Compound; Space group; System; Functional; Remark; Result
amorphous In-Zn mixed oxide with a molar In-to-Zn ratio of 5:1; -; "Zn atom (bonded to 4 O; 2.90 Å from the defect) at interstitial H (charge -1; as a hydroxyl; nearest metals In at 2.6 Å, In at 2.6 Å, In at 2.7 Å, Zn at 2.9 Å and In at 2.9 Å)"; r²SCAN; "such values missed their lab check; a learned potential made the glass; it may ionize in a larger cell; metals trap two of the electrons, and in HSE06 such forms are almost never as stable as charge +1; includes a lasting rearrangement of the glass"; "⁶⁷Zn NQCC (C_Q) 19.6 MHz; asymmetry parameter η of the electric field gradient tensor 0.82"
bare Co(0001) surface; -; "W atom (in Cl4W; bonded to 4 Cl, and to 5 Co of the surface) of reacted WCl6 (split into Cl4W (on Co) and 2 × Cl (on Co)), surface coverage 1.19 nm⁻²"; r2SCAN+rVV10; other products may be lower; "minimum W–Cl bond length 2.34 Å; d_max(W–Cl) 2.43 Å; shortest W–Co bond length to the surface 2.19 Å; maximum W–Co bond distance to the substrate 3.05 Å; vertical position with respect to the top non-H surface atom prior to adsorption 1.9 Å"
α-Al2O3; R-3c; S on O's site, charge +4, S relaxed off the site, like an interstitial beside a vacancy, no free-carrier scattering, 1e20 defects/cm³, averaged over directions; r2SCAN + T-matrix and Boltzmann transport; "this method missed its lab check on dopants that give free carriers; the defect's scattering is probably a little low"; "reduction in lattice thermal conductivity at 300 K 39 %; added lattice thermal resistivity Δ(1/κL) at 300 K 16 m K/kW"
HF-dosed α-cristobalite SiO₂(101) (3.7 nm⁻² HF on a surface with 4.9 nm⁻² F); -; recoil ejection of OSiF2(OH) from the surface, COM kick to OSiF₂(OH) along the outward normal, 1 O-Si bond to slab, group's O at depth 2.60 Å from topmost atom, A_cell = 1.63 nm², T = 0 K; r2SCAN+rVV10 on r2SCAN geometries; not checked against measurements; rigid separation energy of neutral OSiF₂(OH) from the surface (no atoms relaxed) 7.21 eV
HfSiO4; I41/amd; F on O's site next to N on O's site, charge +1, spin 1/2, about Cs symmetry, nucleus: O with 1 Si at 1.63 Å and 2 Hf at 2.11 to 2.29 Å, 2.76 Å from the atom with the most spin, mean of 2 alike; DD-PBE0 on HSE06 geometries; -; "¹⁷O Fermi contact term -10.4 MHz; A_dip(¹⁷O) (A∥ = A_iso + 2A_dip) -4.40 MHz; Voronoi atomic spin population ρ 0.025 electrons"
supported Mg_6 cluster on Ru(0001) with a quarter-monolayer (2×2) adlayer of hcp-site O; -; non-reacted adsorption configuration; GGA-PBEsol; "the same calculation in r2SCAN+rVV10 missed its lab check; a larger cell may hold a lower, longer shape; rests on an intact structure that is metastable against reacting with the surface"; ΔE(upright or heaped − flat-lying) 1.94 eV
CH₃OH* → CH₂OH* + H* on Si/Ti-terminated Ti₅Si₃(0001); -; -; harmonic transition-state theory on optB88-vdW//rev-vdW-DF2; "the same calculation in rev-vdW-DF2 missed its lab check on barriers; the program warned about an electronic state"; "lg(k_fwd/s⁻¹) at 200 °C 5.7; lg(k_fwd/s⁻¹) at 300 °C 6.8; lg(k_fwd/s⁻¹) at 400 °C 7.6; log10 kb (s⁻¹ per site, unit coverages) at 300 °C -7.5; log10 of the reactive sticking coefficient at 300 °C -0.4"
interstitial O in amorphous In-Zn oxide (In:Zn = 1:3); -; Fermi level at the conduction band minimum, against ½O2; r²SCAN; "a learned potential made the glass; not checked against measurements, and a related check on crystals missed"; std. dev. of formation energy over sites, q = -2 0.21 eV